Simulation summary

At the PBEsol+DMFT level, the (101) surface of CsRh2As2 (I4/mmm) (7.7 Å film) shows a largest paramagnetic-state d-shell local moment at long times of 0.123 μ_B, a maximum equal-time d-shell moment of 1.225 μ_B and a quasi-particle mass in units of the bare band mass of 1.102. According to PBEsol+DMFT, the (110) surface of Mg3RhAg2 (P4/mmm) (11.2 Å film) has a largest paramagnetic-state d-shell local moment at long times of 0.048 μ_B, a maximum equal-time d-shell moment of 0.936 μ_B and a quasi-particle mass in units of the bare band mass of 1.032. At the PBEsol+DMFT level, the TbTi2Ga4 (101) surface (I4/mmm, #139) (thickness t = 12.6 Å) shows a largest paramagnetic-state d-shell local moment at long times of 0.469 μ_B, a maximum equal-time d-shell moment of 1.677 μ_B and a quasi-particle mass in units of the bare band mass of 1.224. At the PBEsol+DMFT level, Cr substituting for Ta (6-fold site) in TaN (P-62m) (16.7% Cr) (remark: doubtful: the cells may differ in a second way, such as a distortion that only some of them made, so their differences needn't come from the stated change) shows a largest paramagnetic-state d-shell local moment at long times of 1.066 μ_B and a maximum equal-time d-shell moment of 2.119 μ_B. At the PBEsol+DMFT level, a 2D form of V2Sn3Se10 (C2/m, #12) (1 ML) shows a largest paramagnetic-state d-shell local moment at long times of 1.133 μ_B, a maximum equal-time d-shell moment of 2.012 μ_B and a quasi-particle mass in units of the bare band mass of 2.054. At the PBEsol+DMFT level, double perovskite Ca2CoWO6 shows a largest paramagnetic-state d-shell local moment at long times of 2.832 μ_B and a maximum equal-time d-shell moment of 2.868 μ_B. At the PBEsol+DMFT level, the CaMn4Ge6 (001) surface (I-42m, #121) (thickness t = 8.7 Å) shows a largest paramagnetic-state d-shell local moment at long times of 2.154 μ_B and a maximum equal-time d-shell moment of 2.748 μ_B. According to PBEsol+DMFT, the ScNi2Sb (10-10) surface (P6_3/mmc, #194) (thickness t = 7.2 Å) has a largest paramagnetic-state d-shell local moment at long times of 0.103 μ_B, a maximum equal-time d-shell moment of 0.972 μ_B and a quasi-particle mass in units of the bare band mass of 1.284. At the PBEsol+DMFT level, Ru incorporated on the Ga sublattice in alpha-AgGaO2 (1 of 7 replaced) shows a largest paramagnetic-state d-shell local moment at long times of 0.939 μ_B and a maximum equal-time d-shell moment of 1.365 μ_B. According to PBEsol+DMFT, Zn incorporated on the Bi sublattice in Bi2Fe4O9 (Pbam, #55) (1 of 4 replaced) (remark: not the ground state) has a largest paramagnetic-state d-shell local moment at long times of 4.632 μ_B and a maximum equal-time d-shell moment of 4.671 μ_B. At the PBEsol+DMFT level, Ni incorporated on the Fe sublattice (site 2 of 2) in Fe4Pt5Pd (P4/mmm, #123) (dopant: Ni, 25%) shows a largest paramagnetic-state d-shell local moment at long times of 2.697 μ_B and a maximum equal-time d-shell moment of 2.897 μ_B. According to PBEsol+DMFT, neutral antisite C on the N sublattice (next to 2 Cr and 4 Ti) in Ti4CrCN4 (C2/m, #12) (cell size N_atoms = 30) (remark: not the ground state) has a largest paramagnetic-state d-shell local moment at long times of 1.786 μ_B and a maximum equal-time d-shell moment of 2.374 μ_B.